Computed values

Task: estimate the r2SCAN result for cleavage along a (100) plane doped with S at N sites in titanium(III) nitride (Fm-3m) (S at 2.79 atoms per nm² = 1 per 4 primitive cells of the plane, no net charge, fracture between atomic planes spaced 2.12 Å, Ti+N-terminated on both sides).
Answer: rigid separation energy (at a rigid opening of 0.25 Å) 0.418 J/m², rigid separation energy (at a rigid opening of 0.37 Å) 0.739 J/m², rigid separation energy (at a rigid opening of 0.45 Å) 0.955 J/m², rigid separation energy (at a rigid opening of 0.65 Å) 1.453 J/m², rigid separation energy (at a rigid opening of 0.9 Å) 1.917 J/m² and rigid separation energy (at a rigid opening of 1.4 Å) 2.446 J/m²

Q: What does r2SCAN give for cleavage on the (11-20) plane of Zr (P63/mmc) (cut between atomic planes 1.62 Å apart) (remark: r2SCAN probably overstates the clean faces' magnetism)?
A: The rigid separation energy (at a rigid opening of 1.4 Å) is 1.956 J/m², the rigid separation energy (at a rigid opening of 1.9 Å) is 2.581 J/m², the rigid separation energy (at a rigid opening of 2.6 Å) is 3.147 J/m², the rigid separation energy (at a rigid opening of 3.6 Å) is 3.539 J/m² and the rigid separation energy (rigidly separated, far apart) is 3.742 J/m².

Q: What does r2SCAN give for decohesion at a (100) layer of interstitial fluorine atoms in molybdenum (Im-3m) (1 F per 4 primitive in-plane unit cells (planar density 2.52 × 10¹⁴ cm⁻²), electrically neutral cell, fracture plane between layers initially 1.58 Å apart) (remark: r2SCAN probably overstates the clean faces' magnetism)?
A: The rigid separation energy (at a rigid opening of 0.25 Å) is 0.311 J/m², the rigid separation energy (at a rigid opening of 0.45 Å) is 0.831 J/m², the rigid separation energy (at a rigid opening of 0.65 Å) is 1.435 J/m², the rigid separation energy (at a rigid opening of 0.9 Å) is 2.181 J/m², the rigid separation energy (at a rigid opening of 1.4 Å) is 3.406 J/m² and the rigid separation energy (at a rigid opening of 2.2 Å) is 4.517 J/m².

Task: estimate the r2SCAN result for cleavage along the (111) plane of AuCu (P4/mmm) (CuAu-I type, split between planes spaced 2.23 Å apart, Cu and Au in the top layer of each half).
Answer: rigid separation energy (at a rigid opening of 1.4 Å) 1.679 J/m², rigid separation energy (at a rigid opening of 1.9 Å) 1.962 J/m², rigid separation energy (at a rigid opening of 2.6 Å) 2.158 J/m², rigid separation energy (at a rigid opening of 3.6 Å) 2.249 J/m² and rigid separation energy (rigidly separated, far apart) 2.273 J/m²

Q: What does r²SCAN+rVV10 give for cleavage along the (0001) plane of zirconium disulphide (P-3m1) (1T, cut between planes spaced 2.97 Å apart, S on both fracture faces)?
A: The rigid separation energy (at a rigid opening of 0.15 Å) is 0.007 J/m², the rigid separation energy (at a rigid opening of 0.3 Å) is 0.022 J/m², the rigid separation energy (at a rigid opening of 0.45 Å) is 0.042 J/m², the rigid separation energy (at a rigid opening of 0.6 Å) is 0.064 J/m², the rigid separation energy (at a rigid opening of 0.64 Å) is 0.070 J/m² and the rigid separation energy (at a rigid opening of 0.8 Å) is 0.094 J/m².